Simulation summary

Formula, Symmetry, System, Method, net spin magnetization summed over all H sites [electrons], net spin magnetization summed over all Mg sites [electrons], net spin magnetization summed over all O sites [electrons], net spin magnetization summed over all Si sites [electrons]
alpha-quartz SiO2, P3221, "Mg on Si's site next to interstitial H, charge 0, spin 1/2, about C1 symmetry", DD-PBE0 on HSE06 geometries, 0.00, -0.01, 1.02, 0.00